DFT results

Within r²SCAN+U, CoTcO₅ (space group No. 15) is found to have a hole mass (along c) of 0.46 m_e, a hole mass (along b) of 1.6 m_e and a hole mass (normal to the bc plane) of 3.9 m_e. Mg₆ZnVO₈ (space group No. 123) was studied in r²SCAN+U, where its hole mass (in the ab plane) equals 3.8 m_e. Li₂AlCrO₄ (space group No. 10) was studied in r²SCAN+U, where its hole mass (along b) equals 2.0 m_e, its hole mass (at 3° from [101]) equals 4.7 m_e and its hole mass (at 3° from [10−1]) equals 29 m_e. Within r²SCAN+rVV10, C₄H₆N₆O₃ (space group No. 15) is found to have a hole mass (at 16° from a) of 2.6 m_e, a hole mass (along b) of 10 m_e and a hole mass (at 16° from the normal to the ab plane) of 36 m_e. C8H16Br4S4Sn (space group Cmcm) was studied in r²SCAN+rVV10, where its hole mass (along b) equals 4.6 m_e, its hole mass (along c) equals 6.5 m_e and its hole mass (along a) equals 11 m_e. Pb₂CuPaS₅ (space group No. 36) was studied in DFT-r2SCAN, where its hole mass (along c) equals 0.86 m_e and its hole mass (along a) equals 0.97 m_e. Within DFT-r2SCAN, Na₃Y₃PtO₈ (space group No. 166) is found to have a hole mass (in the ab plane) of 2.3 m_e and a hole mass (along c) of 7.1 m_e. Within r²SCAN+rVV10, Rb2YScSe4 (space group P2/m) is found to have a hole mass (along a) of 0.47 m_e, a hole mass (along b) of 0.50 m_e and a hole mass (normal to the ab plane) of 3.6 m_e.